{"compound": "Ta3V3Si2 (tantalum vanadium silicide)", "space_group": "R32, rhombohedral", "method": "DFT-HSE06", "computed band gap [eV]": 0.00}